{"compound": "ZnCN2", "space_group": "I-42d", "method": "r²SCAN+rVV10", "calculated least direct gap [eV]": 4.20}
{"compound": "K₂Pb₂S₃", "space_group": "No. 13", "method": "r²SCAN", "calculated least direct gap [eV]": 1.88}
{"compound": "WTeBr₄", "space_group": "No. 79", "method": "HSE", "calculated least direct gap [eV]": 1.87}
{"compound": "KWB3O8", "space_group": "P1", "method": "HSE", "calculated least direct gap [eV]": 6.01}